Task: estimate the r2SCAN+rVV10 result for Mg2TeSe [R3m].
Answer: density 3.58 g/cm³, energy above competing phases 38 meV/atom and cohesive energy 3.42 eV/atom

Task: estimate the G0W0 with spin-orbit coupling result for TiNa2TeO6 [R3].
Answer: computed band gap 5.23 eV

Q: What does r2SCAN+rVV10 give for a neutral vacant Cd site in CdSiAsP [I212121]?
A: The change of the net moment by a vacancy is 0.81 μB.

Q: What does DFT-r2SCAN give for the (30-31) surface of Rh3Ni2La [P6/mmm] (spin-restricted)?
A: The surface energy is 1.98 J/m2.

Q: What does r2SCAN, against HSE06's band edges give for an interstitial Ag atom in corundum-type Nb2Mg4O9?
A: The defect's donor level, below the conduction-band bottom is 0.94 eV and the defect's deepest level, from the nearer band edge is 1.77 eV.

Q: What does the study of a defect (r2SCAN, along one configuration coordinate) give for Ge on O's site in PbZrO3 [Pbam]?
A: The width of the defect's emission band at half its height, at 300 K is 0.50 eV and the defect's Huang-Rhys factor is 16.0.

Q: What does DFT-PBEsol give for a neutral O vacancy in Ni4Nb2O9 [Pbcn]?
A: The change of the net moment by a vacancy is 0.00 μB.

Task: estimate the DFT-PBEsol result for the (11-1) surface of NbCuO3 [C2/m].
Answer: surface energy 0.64 J/m2

Task: estimate the DFT-HSE06 result for bixbyite V2O3.
Answer: energy of formation -2.78 eV/atom
In experiments on V2O3 (R-3c), the formation enthalpy is -1210 kJ/mol (298 K).

Q: What does DFT-HSE06 give for Nb8ScPr7O32 [C2] (remark: 4f levels left out)?
A: The computed band gap is 5.17 eV.

Task: estimate the DFT-r2SCAN result for the (100) surface of Al3Ru4B2 [P4/mmm].
Answer: work function 4.58 eV

Q: What does r2SCAN+rVV10 give for Mo6BaTe3S3 [P-6]?
A: The energy of formation is -0.76 eV/atom.

Q: What does the study of a molecule's splitting in DFT (r2SCAN, on a path from the gas that only a learned potential relaxed) give for the (31-1) surface of Mo2Ce2C3 [C2/m] (remark: on (31−1))?
A: The barrier to splitting gaseous H2 in r2SCAN is 0 eV.

Q: What does r2SCAN+rVV10 give for the (42-3) surface of Hg2Mg3Se5 [C2]?
A: The surface energy is 0.50 J/m2.

Q: What does DFT-r2SCAN give for Ga5Mn2Hf [I4/mmm]?
A: The density is 8.66 g/cm³, the energy above competing phases is 7 meV/atom, the cohesive energy is 3.69 eV/atom and the states at Fermi level is 0.32 per eV per atom.

Q: What does DFT-r2SCAN give for the (210) surface of NiMnAs [Pnma]?
A: The work function is 4.44 eV.